Calculations on CaY2Te3 (space group P-3m1, #164) with SevenNet-0 (machine-learned potential) (remark: without LO-TO splitting) yield a highest phonon wavenumber at q = 0 (without LO–TO splitting) of 149 cm^-1.

Calculations on the (101) surface plane of Ba3Y2O6 (space group I4/mmm, #139) (12.8 Å thick film) with vdW-DF3-opt1 yield a computed Eg of 2.6 eV.

Calculations on vanadium replacing Mo (8-fold site) in Ti2Mo3 (space group R-3m, #166) (sublattice concentration 1/21) with r2SCAN+rVV10 yield an average DOS within approximately ±0.4 eV of the Fermi level of 0.951 states/eV per atom, a degree of spin polarisation around EF of -1.96 % and a largest local spin magnetic moment μ_spin of 1.619 μB.

With rev-vdW-DF2, we obtain for a neutral Cs vacancy defect (site 1 of 2) in Cs2GeSe4 (space group P-1, #2) (supercell size: 28 atoms, reference: pure elements) a formation energy of 3.9 eV.